| Compound | Symmetry | Case | Functional | Surface energy σ [J m⁻²] |
|---|---|---|---|---|
| PdRb2SSe | Imm2, orthorhombic | (100) face, 7.4 Å slab | PET-OMAD-S (machine-learned potential) | 0.71 |
| ZnBeTe2 | Pna2_1, orthorhombic | (010) face, 16.5 Å slab | HSE06 hybrid DFT | 0.30 |
| WRhPt | Imm2 | (100) surface, 5.5 Å film | r2SCAN meta-GGA | 2.61 |
| Au2RbPSe4 | I222, orthorhombic | (010) face, 12.0 Å slab | GGA-PBEsol | 0.11 |